Simulation summary

* tetragonal CsNa2BN2 (I4/mmm, No. 139): r2SCAN ΔE_f -0.64 eV/atom
* tetragonal Pt8In2As (P4/mmm, No. 123): r2SCAN ΔE_f -0.42 eV/atom
* Tl4As2S5 (Cm): HSE06+D3 ΔE_f -0.28 eV/atom
* monoclinic SiP2O7 (P21/c): r²SCAN+rVV10 ΔE_f -2.56 eV/atom
* triclinic La2MgMoO6 (P-1, No. 2): r²SCAN+U ΔE_f -3.18 eV/atom
* orthorhombic YRhGe2 (Immm, No. 71): r2SCAN ΔE_f -0.90 eV/atom
* cubic Sr4Se3 (Pm-3m, No. 221): r2SCAN ΔE_f -1.97 eV/atom
* tetragonal Y2RhAg (P4/mmm, No. 123): r²SCAN+rVV10 ΔE_f -0.59 eV/atom